First-principles data

| formula | space group | case | theory | result |
|---|---|---|---|---|
| half-Heusler BiRhTi | - | - | r²SCAN | mean atomic volume 20.2 Å^3/atom |
| β-zirconium nitride chloride | - | gap: HSE06, wavelength: 589, thickness: 500 | an independent-particle absorption spectrum (r2SCAN+rVV10, shifted to HSE06's gap) | calculated energy of the absorption threshold above the fundamental gap 1.09 eV; index of refraction at 589 nm 2.39; birefringence at a wavelength of 589 nm 0.143 |
| Cl6CuPd2 | C2/m | - | r2SCAN+rVV10 | maximum local moment m_max 0.58 Bohr magnetons; saturation magnetization 0.00 T; FM stabilisation energy against the most favourable competing order -5 meV per magnetic atom |
| Cr2KO6Sb | P6_322 | - | r²SCAN | total magnetic moment per atom 0.00 Bohr magnetons per atom |